Calculated properties

Formula & Space group & Method & Result \\
\hline
BaYMnO₄ (barium yttrium manganese oxide) & Pnma & r2SCAN+U & volume 13.7 Å³/atom \\
Nb-Pt compound NbPt₇ & C2/m & r2SCAN & nearest neighbours (Nb–Pt) 2.74 Å; nearest neighbours (Pt–Pt) 2.75 Å \\
ZrTiN₂ (zirconium titanium nitride) & P4/mmm & r2SCAN & elastic constant (C11) 493 GPa; elastic constant (C12) 195 GPa; elastic constant (C13) 123 GPa; elastic constant (C33) 580 GPa; elastic constant (C44) 143 GPa; elastic constant (C66) 220 GPa \\
GeAsSe & C2/m & r2SCAN+rVV10 & elastic constant (C11) 37.7 GPa; elastic constant (C12) 5.0 GPa; elastic constant (C13) 3.8 GPa; elastic constant (C22) 106 GPa; elastic constant (C23) 19.2 GPa; elastic constant (C33) 73.0 GPa \\